Simulation summary

r²SCAN predicts that RbBi(SO4)2 (R-3) has an ab-plane effective electron mass of 1.7 m_e and an electron m* (∥ c) of 3.3 m_e.
r²SCAN predicts that Hf₃CrAl₃Ge₂ (P-62m, hexagonal) has a modulus of elasticity in shear of 70.7 GPa, an elastic modulus (E) of 180 GPa, a Poisson coefficient of 0.27, a crystal density of 8.87 g/cm³, a B of 131 GPa and a universal elastic anisotropy index of 0.36.
r2SCAN+rVV10 predicts that Na₂SrThSe₄ (P2/m, monoclinic) has a closest Th–Se contact distance of 2.88 Å, a closest Na–Se contact distance of 2.97 Å and a closest Sr–Se contact distance of 3.06 Å.
r2SCAN+rVV10 predicts that TlReCl6 (R-3) has a plasma energy of 1.10 eV, a root-mean-square Fermi velocity of 1.41 ×10⁵ m/s, a ρλ of 60.7 ×10⁻¹⁶ Ω m², a minimum unscreened plasma frequency of 0.99 eV, a maximum plasma frequency of 1.28 eV and a resistivity scaling figure of merit ρλ for the best axis of 45.7 ×10⁻¹⁶ Ω m².
r2SCAN+rVV10 gives BaP5 (P21/m) an Im ε_inter at ħω = 3 eV of 6.0 and an Im ε_inter at ħω = 5 eV of 10.
r2SCAN+rVV10 gives BaCaTe2 (Pmmn) a ratio of bulk modulus to shear modulus of 1.69, a longitudinal sound velocity vL of 3.68 km/s, a transverse elastic wave velocity vt of 2.12 km/s, a mean sound speed of 2.35 km/s, a Debye temperature (ΘD) of 209 K and a κL,min of 0.39 W/m·K.
r2SCAN+rVV10 predicts that C9H11FN2O3 (P-1) has a theoretical Eg of 3.23 eV.
r²SCAN gives ordered Au₃In₀.₇₅Ga₀.₂₅ (P4/mmm, tetragonal) a DOS at the Fermi level of 0.32 per eV per atom.
r²SCAN predicts that Y₃Zn₄Si₄ (Immm, orthorhombic) has a λ at the reflectance dip of 480 nm and a reflectance at the dip of 47 %.
HSE gives Ba₂TmMoO₆ (I4/mmm, tetragonal) (remark: 4f levels left out) a theoretical Eg of 1.19 eV.
r²SCAN predicts that Fe₃Ni (I4/mmm, tetragonal) has an intensity reflection coefficient at 450 nm of 59 %, an intensity reflection coefficient at 550 nm of 59 %, an intensity reflection coefficient at 633 nm of 62 % and an intensity reflection coefficient at 650 nm of 61 %.
r²SCAN predicts that LaPtGe₃ (I4mm, tetragonal) has a cell volume per atom of 20.3 Å³/atom.
r²SCAN predicts that Mo₂C (Pnnm, orthorhombic) has a ρλ figure of merit along the worst transport axis of 10.1 ×10⁻¹⁶ Ω m².
r²SCAN predicts that Ba₂Pd₄Zn₃In (P-4m2, tetragonal) has an ε′(633 nm) of -8.6 and an ε″(633 nm) of 13.
r²SCAN predicts that MgZnSnO4 (Imma) has a second-order elastic constant C44 of 103 GPa, a second-order elastic constant C55 of 85.0 GPa and a second-order elastic constant C66 of 54.5 GPa.
r²SCAN predicts that Cu₅ZnGa₂ (P4/mmm, tetragonal) has an average Cu Bader charge of -0.12 e, an average Zn Bader charge of 0.23 e and an average Ga Bader charge of 0.18 e.
r²SCAN predicts that stillwellite-type SrBAsO₅ has an effective mass of holes in the c direction of 0.57 m_e.
r2SCAN+rVV10 predicts that Mg₂In₂Bi₃ (P-1, triclinic) has an unscreened Drude plasma frequency ħω_p of 4.12 eV, a minimum unscreened plasma energy over polarizations of 2.21 eV, a lowest bulk plasmon energy of 11.62 eV, a negative of the ratio of the real to the imaginary part of the permittivity at 633 nm of 0.17, an αs (opaque sample) of 36 % and a visible light transmittance of a 10 nm film of 19 %.
r2SCAN+rVV10 predicts that Ba₂CuP₂ (C2/m, monoclinic) has a dNN(P–P) of 2.30 Å, a closest Cu–P contact distance of 2.34 Å, a closest Ba–P contact distance of 3.20 Å and a dNN(Ba–Ba) of 3.31 Å.
r²SCAN predicts that Ti₂CTe (P6₃/mmc, hexagonal) has an enthalpy of formation of -0.84 eV per atom.
r²SCAN gives Ni₇As (Fm-3m, cubic) a cell volume per atom of 10.9 Å³/atom.
r2SCAN + SOC predicts that Cr3RhIr4 (I4/mmm) has a magnetocrystalline anisotropy K of -11.0 MJ/m³ and a magnetocrystalline anisotropy energy of -2.5 meV per magnetic atom.
r2SCAN+rVV10 gives BaPb₂O₂Te (P2₁/m, monoclinic) an electron effective mass me* at 7° from c of 0.23 m_e, an electron mass in a direction 7° away from the perpendicular to the b–c plane of 1.0 m_e and an electron m* (∥ b) of 1.6 m_e.
r2SCAN+rVV10 predicts that Eu3PbN (Pm-3m) has a closest Eu–N contact distance of 2.51 Å and a closest Eu–Pb contact distance of 3.55 Å.
r²SCAN predicts that CaTaVIr2 (I-4m2) has a theoretical Eg^SOC of 0.00 eV.
r²SCAN gives Y₄BiN₃ (P6₃/mmc, hexagonal) a DOS at the Fermi level of 0.28 per eV per atom.
r2SCAN+U gives CeY₃(BO₃)₄ (R32, rhombohedral) a theoretical Eg of 2.02 eV.
r²SCAN gives Zr₅CuIn₄ (P4/mmm, tetragonal) a ρλ figure of merit along the worst transport axis of 50.0 ×10⁻¹⁶ Ω m².
r2SCAN shifted to the HSE06 gap predicts that Ag₃Bi₃ZrS₈ (R-3m, rhombohedral) has a theoretical optical absorption onset relative to Eg of 0.63 eV, a direct absorption onset at α = 10 μm⁻¹ of 2.21 eV, a 589 nm absorption coefficient due to k-conserving transitions of 3.6 per μm and an ideal PCE at 0.5 μm absorber thickness (direct transitions only) of 14.0 %.
r²SCAN gives La₇Mg₃Rh₂ (Cm, monoclinic) a DOS at the Fermi level of 0.88 per eV per atom.
r²SCAN predicts that LaZn₅Al₇ (Imm2, orthorhombic) has an occupation n_5d per La atom of 2.7, an occupied La 5d band center relative to the Fermi level of -2.82 eV, an occupation n_4f per La atom of 0.2, an occupied La 4f band center relative to the Fermi level of -1.08 eV, an occupation n_3d per Zn atom of 9.9 and an occupied Zn 3d band center relative to the Fermi level of -8.16 eV.
r²SCAN gives Na₃MgIr₂O₆ (C2/m, monoclinic) an enthalpy of formation of -1.59 eV per atom.